First-principles data

Within harmonic transition-state theory on rev-vdW-DF2, the reaction SiH4* → SiH3* + H* on Si-terminated C54-TiSi2(111) precovered with 3.9 (Cp) per nm² (1.82 nm² cell) (remark: this method missed its lab check on clean surfaces' barriers; the layer has a lower arrangement that the search missed; the saddle has no imaginary mode on a rigid slab; the barrier may be too low, as DFT didn't follow the whole path) is found to have a 200 °C forward rate constant, log10(k/s⁻¹) of 2.9, a 300 °C forward rate constant, log10(k/s⁻¹) of 4.1, a 400 °C forward rate constant, log10(k/s⁻¹) of 4.9 and a log10 of the probability of reaction per impinging gas molecule at 300 °C, provided the layer does not block it of -7.7.